DFT results

| crystal | system | functional | remark | result |
|---|---|---|---|---|
| SnO₂ (tetragonal, P42/mnm) with 4.17% Nb occupancy of the Sn site (1.1×10²¹ cm⁻³) | periodic charge-neutral doping, pristine r2SCAN lattice constants, SOC not included | r2SCAN | not checked against measurements; dopant states pin the Fermi level, so the carrier count is an estimate | energy shift of the top of the valence band on doping, with the cores of the host atoms lined up -0.018 eV; remaining spectral weight at the top of the valence band 100 %; percentage contribution of niobium to the valence band maximum (VBM) 0.0 %; energy of the minority-spin valence band edge relative to the majority-spin edge -0.001 eV; CBM shift upon doping, with host-core alignment 0.144 eV; Bloch character retained by the conduction band edge 94 % |
| F-43m InAs with [Ge_In] = 1.1×10²¹ cm⁻³ (6.25% of In sites) | periodically repeated neutral impurity, at the pure host's r2SCAN+rVV10 lattice constants, SOC not included | LAK on r²SCAN geometries | not checked against measurements | energy shift of the top of the valence band on doping, with the cores of the host atoms lined up -0.063 eV; remaining spectral weight at the top of the valence band 98 %; percentage contribution of germanium to the valence band maximum (VBM) 0.7 %; CBM shift upon doping, with host-core alignment -0.293 eV; Bloch character retained by the conduction band edge 89 %; Ge contribution to the conduction band minimum 6.2 % |
| heavily doped InGaZnO₄ (R3m) in which 1.4×10²¹ antimony atoms per cm³ replace 11.1% of the zinc atoms | Ga and Zn ordered into separate layers, periodic impurities in the neutral charge state, lattice vectors from r2SCAN before doping, SOC off | r2SCAN | not checked against measurements | energy shift of the top of the valence band on doping, with the cores of the host atoms lined up -0.157 eV; remaining spectral weight at the top of the valence band 78 %; percentage contribution of antimony to the valence band maximum (VBM) 0.3 %; CBM shift upon doping, with host-core alignment 0.580 eV; Bloch character retained by the conduction band edge 52 %; Sb contribution to the conduction band minimum 15 % |
| heavily doped InGaZnO₄ (R3m) in which 3.1×10²¹ cerium atoms per cm³ replace 25% of the indium atoms | Ga and Zn ordered into separate layers, periodic impurities in the neutral charge state, lattice vectors from r2SCAN before doping, SOC off | TASK on r²SCAN geometries | not checked against measurements; dopant states pin the Fermi level, so the carrier count is an estimate | energy shift of the top of the valence band on doping, with the cores of the host atoms lined up -0.002 eV; remaining spectral weight at the top of the valence band 98 %; percentage contribution of cerium to the valence band maximum (VBM) 0.2 %; energy of the minority-spin valence band edge relative to the majority-spin edge 0.001 eV; CBM shift upon doping, with host-core alignment 0.280 eV; Bloch character retained by the conduction band edge 88 % |
| P63mc 4H-SiC with 2.08% As occupancy of the Si sublattice (1.0×10²¹ cm⁻³) | neutral dopant in a periodic supercell, quasi-cubic site with 4 C neighbors, undoped r2SCAN lattice parameters, 3m site symmetry, without SOC | TASK on r²SCAN geometries | not checked against measurements; another form is close in energy, and other methods may prefer it | energy shift of the top of the valence band on doping, with the cores of the host atoms lined up -0.034 eV; remaining spectral weight at the top of the valence band 99 %; percentage contribution of arsenic to the valence band maximum (VBM) 0.3 %; CBM shift upon doping, with host-core alignment -0.074 eV; Bloch character retained by the conduction band edge 99 %; As contribution to the conduction band minimum 4.0 % |
| 2H-MoSe2 (P63/mmc) with Cl on 2.08% of the Se sites (6.7×10²⁰ cm⁻³) | bulk layered crystal, periodic array of neutral dopants, at the undoped r2SCAN+rVV10 lattice, no spin-orbit coupling | HSE06 on r²SCAN+rVV10 geometries | not checked against measurements; its carriers are neither clearly free nor bound | energy shift of the top of the valence band on doping, with the cores of the host atoms lined up -0.030 eV; remaining spectral weight at the top of the valence band 99 %; percentage contribution of chlorine to the valence band maximum (VBM) 0.2 % |
| Cd-doped InP (F-43m, 3.1×10²⁰ cm⁻³, 1.56% of In sites substituted) | periodically repeated neutral impurity, at the pure host's r2SCAN+rVV10 lattice constants, SOC not included | LAK on r²SCAN geometries | not checked against measurements | energy shift of the top of the valence band on doping, with the cores of the host atoms lined up 0.058 eV; remaining spectral weight at the top of the valence band 94 %; percentage contribution of cadmium to the valence band maximum (VBM) 1.9 %; CBM shift upon doping, with host-core alignment 0.029 eV; Bloch character retained by the conduction band edge 99 %; Cd contribution to the conduction band minimum 0.3 % |
| 2H-MoS2 (P63/mmc) with Ta on 4.17% of the Mo sites (7.7×10²⁰ cm⁻³) | bulk layered crystal, periodic array of neutral dopants, at the undoped r2SCAN+rVV10 lattice, no spin-orbit coupling | TASK on r²SCAN+rVV10 geometries | not checked against measurements | energy shift of the top of the valence band on doping, with the cores of the host atoms lined up 0.082 eV; remaining spectral weight at the top of the valence band 95 %; percentage contribution of tantalum to the valence band maximum (VBM) 2.4 %; CBM shift upon doping, with host-core alignment 0.028 eV; Bloch character retained by the conduction band edge 95 %; Ta contribution to the conduction band minimum 0.3 % |
| 2H-WS₂ (space group P63/mmc) with As replacing 1.56% of the S atoms (5.7×10²⁰ cm⁻³) | layered bulk, periodic dopants (q = 0), undoped r2SCAN+rVV10 cell, w/o SOC | HSE06 on r²SCAN+rVV10 geometries | not checked against measurements | energy shift of the top of the valence band on doping, with the cores of the host atoms lined up 0.116 eV; remaining spectral weight at the top of the valence band 97 %; percentage contribution of arsenic to the valence band maximum (VBM) 1.6 %; CBM shift upon doping, with host-core alignment 0.018 eV; Bloch character retained by the conduction band edge 98 %; As contribution to the conduction band minimum 0.3 % |
| P42/mnm SnO₂ containing 5.7×10²⁰ Mo atoms/cm³ in place of 2.08% of the Sn atoms | periodic charge-neutral doping, pristine r2SCAN lattice constants, SOC not included | r2SCAN | not checked against measurements; dopant states pin the Fermi level, so the carrier count is an estimate | energy shift of the top of the valence band on doping, with the cores of the host atoms lined up -0.003 eV; remaining spectral weight at the top of the valence band 100 %; percentage contribution of molybdenum to the valence band maximum (VBM) 0.0 %; energy of the minority-spin valence band edge relative to the majority-spin edge 0.002 eV; CBM shift upon doping, with host-core alignment 0.070 eV; Bloch character retained by the conduction band edge 98 % |
| Si₃Ge (P-4m2) with a substitutional Al concentration of 3.8×10²⁰/cm³ (3.12% of Ge lattice sites) | ordered alloy phase, periodic dopants in the neutral charge state, undoped r2SCAN lattice vectors, spin-orbit effects omitted | r2SCAN | not checked against measurements | energy shift of the top of the valence band on doping, with the cores of the host atoms lined up 0.067 eV; remaining spectral weight at the top of the valence band 95 %; percentage contribution of aluminum to the valence band maximum (VBM) 1.9 %; CBM shift upon doping, with host-core alignment 0.035 eV; Bloch character retained by the conduction band edge 98 %; Al contribution to the conduction band minimum 0.5 % |
| 4H-SiC (P63mc) with As on 1.56% of the Si sites (7.6×10²⁰ cm⁻³) | periodic array of neutral dopants, site beside 4 C (quasi-cubic), at the undoped r2SCAN lattice, site symmetry 3m, no spin-orbit coupling | LAK on r²SCAN geometries | not checked against measurements; another form is close in energy, and other methods may prefer it | energy shift of the top of the valence band on doping, with the cores of the host atoms lined up -0.023 eV; remaining spectral weight at the top of the valence band 99 %; percentage contribution of arsenic to the valence band maximum (VBM) 0.2 %; CBM shift upon doping, with host-core alignment -0.067 eV; Bloch character retained by the conduction band edge 89 %; As contribution to the conduction band minimum 3.5 % |